Calculated properties

[B3LYP-D4/C-PCM with no outer waters] CrO3F2²⁻ (aq), triangular bipyramid, multiplicity 1: bond distance between Cr and F = 1.964 Å, bond length R(Cr–O_oxo) = 1.616 Å